DFT results

## C9H8Br2O in P21/c
r2SCAN+rVV10 results
electron m* (∥ b): 3.1 mₑ
effective mass of electrons at an angle of 3° to the crystallographic c axis: 5.0 mₑ
electron eff. mass (3° off the (100) normal): 45 mₑ